We ran r2SCAN on a (001) slab of H₇Mg₂Sm in P4₁2₁2, No. 92 (H termination above half a plane of H, Mg and SmH₃) (remark: 4f levels left out) and found that its energy of occupied surface states above the valence band maximum is 0.16 eV, its bulk CBM minus lowest unoccupied surface-state energy is 0.13 eV and its direction-averaged surface stress (tensile positive) is 0.6 N/m.
When a (101̄1) slab of CeRbTe₂ in R3̄m, No. 166 (half a plane of Rb termination above Te) is calculated with r2SCAN+rVV10, the energy of occupied surface states above the valence band maximum is 0.14 eV and the direction-averaged surface stress (tensile positive) is 0.3 N/m.
We ran r2SCAN+rVV10 on a (101) slab of As₄Ga₂MgSn in I4̄2m, No. 121 (half a plane of Mg termination above As) and found that its energy of occupied surface states above the valence band maximum is 0.48 eV and its direction-averaged surface stress (tensile positive) is 0.3 N/m.
When a (010) slab of LiNa₃O₇P₂ in C222₁, No. 20 (Li termination above half a plane of Na and 2 O) is calculated with r2SCAN, the energy of occupied surface states above the valence band maximum is 0.24 eV and the direction-averaged surface stress (tensile positive) is 0.0 N/m.
We ran r2SCAN on a (111) slab of alpha-MgO₄S (half a plane of Mg termination above O, 2 O, S and MgO) and found that its energy of occupied surface states above the valence band maximum is 0.98 eV, its bulk CBM minus lowest unoccupied surface-state energy is 0.14 eV and its direction-averaged surface stress (tensile positive) is -0.6 N/m.
We ran r2SCAN on a (110) slab of xenotime-type AsO₄Sc (2 O termination above ScAs) and found that its energy of occupied surface states above the valence band maximum is 0.29 eV and its direction-averaged surface stress (tensile positive) is 2.5 N/m.
We ran r2SCAN on a (101) slab of BaCu₂S₂ in I4/mmm, No. 139 (S termination above Cu) and found that its energy of occupied surface states above the valence band maximum is 0.26 eV and its direction-averaged surface stress (tensile positive) is -0.3 N/m.
We ran r2SCAN+U on a (001) slab of NiV₂O₆·4H₂O in C2/c, No. 15 (H termination above O (out of VO₂H₂), O, VOH₂ (out of VO₂H₂) and 2 O) and found that its energy of occupied surface states above the valence band maximum is 0.11 eV and its direction-averaged surface stress (tensile positive) is 0.2 N/m.